{"compound": "Ca4SbAsO", "space_group": "I4mm", "system": "holes", "method": "r2SCAN + spin-orbit coupling", "Seebeck coefficient S at T = 300 K and doping concentration 1e+18 cm⁻³ [uV/K]": 407, "Seebeck coefficient S at T = 300 K and doping concentration 1e+19 cm⁻³ [uV/K]": 221, "Seebeck coefficient S at T = 300 K and doping concentration 1e+20 cm⁻³ [uV/K]": 100, "Seebeck coefficient S at T = 300 K and doping concentration 1e+21 cm⁻³ [uV/K]": 32}
{"compound": "triclinic Ga4Ba3O9", "space_group": "P-1", "system": "CB electrons", "method": "r2SCAN + spin-orbit coupling", "Seebeck coefficient S at T = 300 K and doping concentration 1e+18 cm⁻³ [uV/K]": -372, "Seebeck coefficient S at T = 300 K and doping concentration 1e+19 cm⁻³ [uV/K]": -184, "Seebeck coefficient S at T = 300 K and doping concentration 1e+20 cm⁻³ [uV/K]": -55}
{"compound": "orthorhombic TaZn2N3", "space_group": "Cmc21", "system": "CB electrons", "method": "HSE06 + spin-orbit coupling", "Seebeck coefficient S at T = 300 K and doping concentration 1e+18 cm⁻³ [uV/K]": -473, "Seebeck coefficient S at T = 300 K and doping concentration 1e+19 cm⁻³ [uV/K]": -278, "Seebeck coefficient S at T = 300 K and doping concentration 1e+20 cm⁻³ [uV/K]": -111, "Seebeck coefficient S at T = 300 K and doping concentration 1e+21 cm⁻³ [uV/K]": -48}
{"compound": "orthorhombic Li2O2", "space_group": "Immm", "system": "holes", "method": "HSE06 + spin-orbit coupling", "Seebeck coefficient S at T = 300 K and doping concentration 1e+18 cm⁻³ [uV/K]": 605, "Seebeck coefficient S at T = 300 K and doping concentration 1e+19 cm⁻³ [uV/K]": 407, "Seebeck coefficient S at T = 300 K and doping concentration 1e+20 cm⁻³ [uV/K]": 218, "Seebeck coefficient S at T = 300 K and doping concentration 1e+21 cm⁻³ [uV/K]": 77}
{"compound": "monoclinic Y2Se3", "space_group": "C2/m", "system": "CB electrons", "method": "r2SCAN + spin-orbit coupling", "Seebeck coefficient S at T = 300 K and doping concentration 1e+18 cm⁻³ [uV/K]": -480, "Seebeck coefficient S at T = 300 K and doping concentration 1e+19 cm⁻³ [uV/K]": -290, "Seebeck coefficient S at T = 300 K and doping concentration 1e+20 cm⁻³ [uV/K]": -129, "Seebeck coefficient S at T = 300 K and doping concentration 1e+21 cm⁻³ [uV/K]": -26}
{"compound": "monoclinic La3SbO3", "space_group": "C2/m", "system": "holes", "method": "HSE06 + spin-orbit coupling", "Seebeck coefficient S at T = 300 K and doping concentration 1e+18 cm⁻³ [uV/K]": 535, "Seebeck coefficient S at T = 300 K and doping concentration 1e+19 cm⁻³ [uV/K]": 339, "Seebeck coefficient S at T = 300 K and doping concentration 1e+20 cm⁻³ [uV/K]": 162, "Seebeck coefficient S at T = 300 K and doping concentration 1e+21 cm⁻³ [uV/K]": 36}
{"compound": "monoclinic NbCa7Si2N9", "space_group": "P21/m", "system": "CB electrons", "method": "HSE06 + spin-orbit coupling", "Seebeck coefficient S at T = 300 K and doping concentration 1e+18 cm⁻³ [uV/K]": -472, "Seebeck coefficient S at T = 300 K and doping concentration 1e+19 cm⁻³ [uV/K]": -278, "Seebeck coefficient S at T = 300 K and doping concentration 1e+20 cm⁻³ [uV/K]": -110, "Seebeck coefficient S at T = 300 K and doping concentration 1e+21 cm⁻³ [uV/K]": -17}
{"compound": "6R-CaGe2", "space_group": "R-3m", "system": "holes", "method": "HSE06 + spin-orbit coupling", "Seebeck coefficient S at T = 300 K and doping concentration 1e+18 cm⁻³ [uV/K]": -41, "Seebeck coefficient S at T = 300 K and doping concentration 1e+19 cm⁻³ [uV/K]": -41, "Seebeck coefficient S at T = 300 K and doping concentration 1e+20 cm⁻³ [uV/K]": -37}
{"compound": "NaCl-type CaSe", "system": "holes", "method": "HSE06 + spin-orbit coupling", "Seebeck coefficient S at T = 300 K and doping concentration 1e+18 cm⁻³ [uV/K]": 481, "Seebeck coefficient S at T = 300 K and doping concentration 1e+19 cm⁻³ [uV/K]": 286, "Seebeck coefficient S at T = 300 K and doping concentration 1e+20 cm⁻³ [uV/K]": 114, "Seebeck coefficient S at T = 300 K and doping concentration 1e+21 cm⁻³ [uV/K]": 31}
{"compound": "trigonal Cu2YLaO4", "space_group": "P-3m1", "system": "holes", "method": "r2SCAN + spin-orbit coupling", "Seebeck coefficient S at T = 300 K and doping concentration 1e+18 cm⁻³ [uV/K]": 800, "Seebeck coefficient S at T = 300 K and doping concentration 1e+19 cm⁻³ [uV/K]": 602, "Seebeck coefficient S at T = 300 K and doping concentration 1e+20 cm⁻³ [uV/K]": 404, "Seebeck coefficient S at T = 300 K and doping concentration 1e+21 cm⁻³ [uV/K]": 210}
{"compound": "monoclinic TeS2O8", "space_group": "C2/m", "system": "CB electrons", "method": "r2SCAN + spin-orbit coupling", "Seebeck coefficient S at T = 300 K and doping concentration 1e+18 cm⁻³ [uV/K]": -514, "Seebeck coefficient S at T = 300 K and doping concentration 1e+19 cm⁻³ [uV/K]": -318, "Seebeck coefficient S at T = 300 K and doping concentration 1e+20 cm⁻³ [uV/K]": -140, "Seebeck coefficient S at T = 300 K and doping concentration 1e+21 cm⁻³ [uV/K]": -41}
{"compound": "orthorhombic Li7Ge2", "space_group": "Cmmm", "system": "holes", "method": "r2SCAN + spin-orbit coupling", "remark": "The undoped crystal's own electrons and holes change the coefficient by 10 μV/K or more up to 10²¹ per cm³ at 300 K, up to 10²¹ at 600 K and up to 10²¹ at 900 K, and the second set's often at heavier doping and lower temperature too. Those values, of which some even have their sign reversed, hang on the overlap, and on giving electrons and holes the same relaxation time. r2SCAN can close a real gap. HSE06 gives these bands no gap", "Seebeck coefficient S at T = 300 K and doping concentration 1e+18 cm⁻³ [uV/K]": -5, "Seebeck coefficient S at T = 300 K and doping concentration 1e+19 cm⁻³ [uV/K]": -5, "Seebeck coefficient S at T = 300 K and doping concentration 1e+20 cm⁻³ [uV/K]": -5, "Seebeck coefficient S at T = 300 K and doping concentration 1e+21 cm⁻³ [uV/K]": -5}